O interstitial at an asymmetric CSL boundary in bcc Mo, Σ = 17, θ = 61.9°, boundary planes (1 $\bar{5}$ 5)/($\bar{7}$ $\bar{1}$ 1), site ranked 2 of 60 from the most stable by a learned potential, 0.71 solute atoms per nm² by PBEsol (remark: not checked against measurements) => binding energy relative to the solute's most stable bulk Mo site, negative when bound -2.47 eV